Computed values

W substitution for Si at the (011) TB in MnP-type NiSi, on a Si site at a distance of 0.9 Å from the grain boundary plane, 1 solute atom per 0.66 nm² of boundary by DFT (r2SCAN) (remark: not checked against measurements) → segregation energy relative to a substitutional site in bulk NiSi (negative = favorable segregation) -0.05 eV